cubic CrLiCsO4(110) slab [F-43m, no. 216], 8.7 Å slab / GGA-PBE (remark: doubtful) / electron affinity χ 4.24 eV
Zn5SeTe4 [R3m], (11-20) surface, 6.4 Å film / WC / electron affinity χ 3.58 eV
2H-AlN(10-10) slab, 16.3 Å slab / GGA-PBEsol / electron affinity χ 2.97 eV; vs lab value: AlN (wurtzite, P63mc): electron affinity = 1.9 eV (298 K)
MnNiCl2Br2 [C2/m], sheet, 1 layer / DFT-LDA / electron affinity χ 5.87 eV